{"compound": "amorphous In-Ga mixed oxide with a molar In-to-Ga ratio of 1:5", "system": "Ga atom (bonded to 4 O; 3.68 Å from the defect) at an O vacancy holding one H (charge -1; as H on metal; the missing O was bonded to 1 In and 2 Ga; nearest metals Ga at 1.6 Å, Ga at 2.0 Å, In at 2.2 Å, Ga at 3.3 Å and Ga at 3.3 Å)", "method": "LAK on r²SCAN geometries", "remark": "such values missed their lab check; a learned potential made the glass; metals trap two of the electrons, and in HSE06 such forms are almost never as stable as charge +1", "quadrupole coupling C_Q of ⁷¹Ga [MHz]": 21.9}
{"compound": "amorphous Ga-Zn mixed oxide with a molar Ga-to-Zn ratio of 5:1", "system": "Ga atom (bonded to 4 O; 3.82 Å from the defect) at interstitial H (charge -1; as H on metal; nearest metals Ga at 1.6 Å, Ga at 2.7 Å, Ga at 3.2 Å, Ga at 3.2 Å and Zn at 3.4 Å)", "method": "LAK on r²SCAN geometries", "remark": "such values missed their lab check; a learned potential made the glass; usually not the lowest form at this charge; includes a lasting rearrangement of the glass", "quadrupole coupling C_Q of ⁷¹Ga [MHz]": 25.5}
{"compound": "amorphous In-Ga-Zn oxide (In:Ga:Zn = 1:4:1)", "system": "Ga atom (bonded to 5 O at 1.86 to 2.15 Å), defect-free, quenched sample 4", "method": "r²SCAN", "remark": "such values missed their lab check; a learned potential made the glass", "quadrupole coupling C_Q of ⁷¹Ga [MHz]": 20.2, "field-gradient asymmetry η": 0.66}
{"compound": "amorphous Ga-Zn mixed oxide with a molar Ga-to-Zn ratio of 2:1", "system": "Ga atom (bonded to 4 O at 1.84 to 1.86 Å) (the higher in coupling of 2 such), defect-free, quenched sample 3", "method": "r²SCAN", "remark": "such values missed their lab check; a learned potential made the glass", "quadrupole coupling C_Q of ⁷¹Ga [MHz]": 8.0, "field-gradient asymmetry η": 0.70}
{"compound": "amorphous Ga-Zn mixed oxide with a molar Ga-to-Zn ratio of 1:2", "system": "Ga atom (bonded to 5 O at 1.88 to 2.02 Å), defect-free, quenched sample 6", "method": "r²SCAN", "remark": "such values missed their lab check; a learned potential made the glass", "quadrupole coupling C_Q of ⁷¹Ga [MHz]": 22.0, "field-gradient asymmetry η": 0.24}
{"compound": "amorphous In-Ga-Zn-O (In:Ga:Zn = 1:3:6)", "system": "Ga atom (bonded to 4 O; 3.70 Å from the defect) at an O vacancy holding two H (charge +2; as one H on metal and a hydroxyl; the missing O was bonded to 4 Zn; nearest metals Zn at 1.8 Å, Zn at 2.1 Å, Zn at 2.7 Å, Zn at 2.9 Å and Ga at 3.5 Å)", "method": "r²SCAN", "remark": "such values missed their lab check; a learned potential made the glass; the sign means little, as η is near 1", "quadrupole coupling C_Q of ⁷¹Ga [MHz]": 11.0, "field-gradient asymmetry η": 0.93}
{"compound": "amorphous In-Ga mixed oxide with a molar In-to-Ga ratio of 1:1", "system": "Ga atom (neighbours O at 1.85, 1.85 and 1.92 Å; H at 1.54 Å; nearest metal In at 3.04 Å; 1.54 Å from the defect) at interstitial H (charge -1; as H on metal; nearest metals Ga at 1.5 Å, Ga at 2.6 Å, Ga at 2.9 Å, In at 2.9 Å and Ga at 3.0 Å)", "method": "r²SCAN", "remark": "such values missed their lab check; a learned potential made the glass; usually not the lowest form at this charge; includes a lasting rearrangement of the glass", "quadrupole coupling C_Q of ⁷¹Ga [MHz]": -24.0, "field-gradient asymmetry η": 0.29}
{"compound": "amorphous In-Ga mixed oxide with a molar In-to-Ga ratio of 1:2", "system": "Ga atom (bonded to 5 O at 1.85 to 2.06 Å) (the lower in coupling of 2 such), defect-free, quenched sample 5", "method": "r²SCAN", "remark": "such values missed their lab check; a learned potential made the glass", "quadrupole coupling C_Q of ⁷¹Ga [MHz]": -21.3, "field-gradient asymmetry η": 0.33}